Simulation summary

Crystal & Space group & Theory & Remark & Highest Γ-point phonon frequency [cm⁻¹] \\
\hline
Ba3Au2P4 & C2/m & r2SCAN & without LO-TO splitting & 325 \\
Mo$_2$VTiN$_2$ & Amm2, no. 38 & MACE-MPA-0 (machine-learned potential) & without LO-TO splitting & 595 \\